We ran rev-vdW-DF2 on RhF6 on the Si-terminated RhSi(011) surface (MnP type, axes b < a < c) with a precoverage of 7.6 I per nm² (1.58 nm² surface supercell) (remark: the layer rearranges into a higher form than its reference, and a lower one may exist) and found that its shortest F–Si bond length between adsorbate and surface is 1.68 Å, its shortest F–Rh bond length between adsorbate and surface is 2.28 Å and its longest intra-adsorbate Rh-F bond length is 2.22 Å.